First-principles data

At the PBEsol on HSE06 geometries level, Zr on Hf's site next to a vacancy of O in HfO2 in Pca21 (charge -1, spin 1/2, on the O site with 4 Hf at a mean 2.18 Å, about C1 symmetry, nucleus: O with 3 Hf at 2.11 to 2.22 Å and 1 Zr at 2.16 Å, 2.16 Å from the atom with the most spin) (remark: the electron may be partly the host's own) shows a ¹⁷O Fermi contact term of -1.93 MHz, an electron–nuclear dipolar coupling constant T for ¹⁷O (A∥ = A_iso + 2T) of -2.23 MHz, a CQ(¹⁷O) of -1.39 MHz and a N↑ − N↓ in the atom's Voronoi cell of 0.035 electrons.